Formula, Symmetry, System, Functional, Remark, Result
(20-1)-oriented Sn3Zn3Cu6Se4S8 surface, "Cm, no. 8", "terminated by Cu4Se3S (out of Cu6Se4S2) over Zn3Sn3S6, from the bulk band edges", r2SCAN, -, VBM depth below vacuum 5.41 eV
(001)-oriented Y4C7 surface, "P21/c, no. 14", terminated by Y over Y, r2SCAN, -, surface energy γ 1.74 J m⁻²
tetragonal scheelite bismuth vanadate, -, "Bi–V exchange defect, charge: 0", r2SCAN, "ends as another defect, in which an exchanged atom lies far from the site that it was given", formation energy of a pair of neighbouring anti-site defects 2.56 eV
zinc-blende boron nitride, -, H–C defect pair (H_i–C_B), HSE06, -, E_b (positive means attraction) for Fermi energy at the valence band edge -0.66 eV; E_b (positive means attraction) for Fermi energy at mid-gap 1.01 eV; E_b (positive means attraction) for Fermi energy at the conduction band edge 2.18 eV; E_b (positive means attraction) for neutral defects 4.42 eV
silver manganese phosphate (AgMnPO4), "P-1, no. 2", "(011) surface plane, terminated by 4 O over Mn, from the bulk band edges", HSE06, -, VBM depth below vacuum 7.06 eV
(100)-oriented NiDySb2 surface, "P4/nmm, no. 129", terminated by NiDySb2 over NiDySb2, r2SCAN, -, surface energy γ 0.93 J m⁻²
double perovskite ScCa2SbO6, -, antisite Ca on the Sc sublattice (Ca_Sc), r2SCAN with HSE06 band edges, -, zero-phonon transition energy for electron capture by the q = 0 defect 4.71 eV; lattice relaxation energy for electron capture by the 0 charge state 1.38 eV; average phonon energy ⟨ħω⟩ for electron trapping at a defect of charge 0 58 meV; lower limit of the Huang-Rhys parameter for electron capture at q = 0 23.7; classical energy barrier to non-radiative electron capture by the defect in charge state 0 2.01 eV; vertical emission energy for radiative electron capture by the 0 state 3.33 eV
(101)-oriented CrSrF4 surface, "I4/mcm, no. 140", "terminated by F over Sr, from the bulk band edges", r2SCAN+U, -, E_vac − E_CBM 0.59 eV
V2Bi4O11, "P-1, no. 2", "antisite vanadium on the Bi sublattice, Wyckoff 2i, at 0.26 0.09 0.35 in direct coordinates", r2SCAN with HSE06 band edges, further charges may be stable, number of unpaired electrons (q = +2) 0.00; number of unpaired electrons (q = +1) 1; number of unpaired electrons (q = 0) 2
cesium tetrafluoroantimonate(III) (CsSbF4), "Pbam, no. 55", "antisite Sb on the Cs sublattice (Sb_Cs), 4g site at (0.09, 0.12, 0), under growth conditions most favorable to the defect", r2SCAN with HSE06 band edges, "From another starting structure this defect rearranged the whole cell, so a lower form exists, its energies are upper limits, and its levels may be wrong", "defect formation energy ΔH_D,q (q = +4, E_F = E_V) -4.32 eV; defect formation energy ΔH_D,q (q = +3, E_F = E_V) -4.35 eV; defect formation energy ΔH_D,q (q = +2, E_F = E_V) -3.84 eV; defect formation energy ΔH_D,q (q = +1, E_F = E_V) -0.11 eV; defect formation energy ΔH_D,q (q = -1, E_F = E_V) 6.14 eV; defect formation energy ΔH_D,q (q = -2, E_F = E_V) 10.11 eV"
InGeSe, "R-3m, no. 166", "N replacing Se (N_Se), at the allowed chemical potentials that minimize its formation energy", r2SCAN+rVV10 with HSE06 band edges, -, energy of defect formation with the Fermi level at the gap centre 2.09 eV
K3AlP2, P-1, "P vacancy, site 2i at 0.41 0.41 0.96", r2SCAN+rVV10 with HSE06 band edges, further charges may be stable, ZPL energy for hole capture by the +1 charge state 0.71 eV; relaxation energy for hole capture in charge state +1 0.55 eV; average phonon energy for hole capture in charge state +1 28 meV; lower bound to the Huang-Rhys S factor for hole capture at a centre in charge state +1 19.8; classical barrier for nonradiative hole capture in charge state +1 0.01 eV
alpha-silver antimony sulfide, "C2/c, no. 15", antisite S on the Sb sublattice (S_Sb), r2SCAN with HSE06 band edges, -, zero-phonon transition energy for electron capture by the q = 0 defect 1.27 eV; lattice relaxation energy for electron capture by the 0 charge state 0.50 eV; average phonon energy ⟨ħω⟩ for electron trapping at a defect of charge 0 20 meV; classical energy barrier to non-radiative electron capture by the defect in charge state 0 0.30 eV; vertical emission energy for radiative electron capture by the 0 state 0.77 eV; free-to-bound emission linewidth at 300 K (electron capture in charge state 0) 0.39 eV
alpha-germanium nitride, -, "neutral vacancy on the N sublattice (V_N), Wyckoff 6c, x = 0.0, y = 0.68, z = 0.04, nitrogen-rich", r2SCAN, -, formation energy without structural relaxation 3.60 eV; change in total magnetization 1 μB
Mg2C3, C2/m, "Mg migration by the vacancy mechanism, charge: 2, path: the easiest", r2SCAN on a learned potential's paths, -, migration energy 0.97 eV
Sr2PO3N, "Pnma, no. 62", "vacancy on the Sr sublattice (V_Sr), Wyckoff 4c, x = 0.16, y = 0.25, z = 0.58", r2SCAN with HSE06 band edges, -, zero-phonon transition energy for electron capture by the q = -1 defect 3.67 eV; lattice relaxation energy for electron capture by the -1 charge state 1.17 eV; average phonon energy ⟨ħω⟩ for electron trapping at a defect of charge -1 74 meV; lower limit of the Huang-Rhys parameter for electron capture at q = -1 15.8; classical energy barrier to non-radiative electron capture by the defect in charge state -1 1.33 eV; vertical emission energy for radiative electron capture by the -1 state 2.49 eV
(010)-oriented CoCl2·H2O surface, "Pna21, no. 33", "terminated by Cl over Cl and Co, from the bulk band edges", HSE06, -, VBM depth below vacuum 8.47 eV
SiAs4Se8, "F-43m, no. 216", "vacancy on the As sublattice (V_As), at the allowed chemical potentials that minimize its formation energy", r2SCAN+rVV10 with HSE06 band edges, further charges may be stable, "defect formation energy ΔH_D,q (q = +1, E_F = E_V) 0.91 eV; defect formation energy ΔH_D,q (q = -1, E_F = E_V) 1.42 eV; defect formation energy ΔH_D,q (q = -2, E_F = E_V) 1.87 eV; defect formation energy ΔH_D,q (q = -3, E_F = E_V) 2.39 eV"
Ca1.25Sr3.75Si3, I4/mcm, random alloy, r2SCAN, -, mixing enthalpy 11.2 meV atom⁻¹; symmetric Margules parameter W 0.095 eV per shared site; volumetric mass density 3.10 g/cm^3; relative volume deviation from Vegard's law 0.1 %
(01-15)-oriented CoLa2Ba2Te2O12 surface, "R-3, no. 148", terminated by LaO2 over Ba, r2SCAN+U, -, magnetic moment within the atomic spheres of the uppermost Co atoms 2.55 μB
KZrHP2O8, "P2/c, no. 13", vacancy on the H sublattice (V_H), r2SCAN with HSE06 band edges, -, zero-phonon transition energy for electron capture by the q = 0 defect 4.56 eV; lattice relaxation energy for electron capture by the 0 charge state 1.22 eV; average phonon energy ⟨ħω⟩ for electron trapping at a defect of charge 0 96 meV; classical energy barrier to non-radiative electron capture by the defect in charge state 0 2.28 eV; vertical emission energy for radiative electron capture by the 0 state 3.34 eV; free-to-bound emission linewidth at 300 K (electron capture in charge state 0) 0.83 eV
Al7BN8, "Cm, no. 8", -, r2SCAN, -, average volume per atom 9.8 Å³/atom
Ta3N5, Cmcm, "Ni on Ta's site, site 8f at 0 0.13 0.56, in equilibrium with the phases into which the crystal would decompose", r2SCAN with HSE06 band edges, further charges may be stable, "defect formation energy ΔH_D,q (q = 0, E_F = E_V) 6.31 eV; defect formation energy ΔH_D,q (q = -1, E_F = E_V) 6.32 eV; defect formation energy ΔH_D,q (q = -2, E_F = E_V) 7.45 eV; defect formation energy ΔH_D,q (q = -3, E_F = E_V) 8.83 eV; defect formation energy ΔH_D,q (q = -4, E_F = E_V) 11.69 eV"
(110)-oriented Pd4Nb5P4 surface, "I4/m, no. 87", terminated by a half-occupied layer of Pd over Pd, r2SCAN, -, vacuum work function 4.10 eV